PBEsol+D3(BJ) gives a nanosheet of Zn$_{2}$In$_{2}$S$_{5}$ [R3m, No. 160] (2 layers thick) (remark: doubtful) a vacuum work function of 3.65 eV.